{"compound": "Pb4MgS5", "space_group": "I4", "method": "PBEsol", "remark": "without LO-TO splitting", "maximum zone-center phonon frequency (no LO-TO splitting) [cm⁻¹]": 238}